InGaO$_{2}$ (space group R$\bar{3}$m, rhombohedral) was studied in r2SCAN+D4, where its formation energy equals -1.69 eV/atom. The Sr$_\text{Ra}$ defect in RaHfO$_{3}$ (space group Pm$\bar{3}$m, cubic) (1 in 8) was studied in HSE, where its theoretical widest gap near the Fermi level equals 5.178 eV and its theoretical gap between filled and empty levels equals 5.178 eV. Within r²SCAN, the Te$_\text{P}$ defect (site 2 of 2) in CdP$_{2}$ (space group Pna2$_{1}$, orthorhombic) (1 in 16) is found to have a substitution energy of 1.48 eV. A neutral As vacancy (site 2 of 3) in GaAlBAs3 (space group Cm) (36-atom cell) was studied in r²SCAN, where its largest shift of a host atom equals 0.479 Å. The neutral B$_\text{i}$ defect in TiIr$_{2}$Ga (space group I4/mmm, tetragonal) (32-atom cell, from the pure elements) was studied in r2SCAN-L (remark: doubtful: it includes the strain energy of another functional's geometry), where its formation energy equals 2.17 eV. Within MACE-MPA-0 (machine-learned potential), Ba$_{2}$La$_{2}$Si$_{3}$Ge (space group Cm, monoclinic) is found to have a shear modulus (Hill average) of 25.26 GPa, a Young's modulus (Hill average) of 62.37 GPa, a highest zone-centre vibration of the computed cell of 287.9 cm⁻¹, an energy of mixing from BaLaSi2 and BaLaGe2 in the Cmcm structure of 7.552 meV/atom, a Poisson's ratio (Hill average) of 0.234 and a longitudinal speed of sound in a polycrystal of 3.793 km/s. The (001) surface of Hf2Zn3 (space group Cmcm) (4.2 Å film) was studied in r²SCAN, where its mean distance to the nearest neighbour equals 2.729 Å, its distance between the film's outermost nuclei equals 3.165 Å and its shortest distance between two atoms equals 2.688 Å. Within r²SCAN, Hf2IrSi2 (space group Immm) is found to have a formation energy of -0.99 eV/atom.